DFT results

| compound | space group | theory | magnetization M [μ_B/atom] |
|---|---|---|---|
| Ba2PtGaO6 | R-3m | r2SCAN | 0.10 |
| CaVMoO6 | Cc | r2SCAN+U | 0.11 |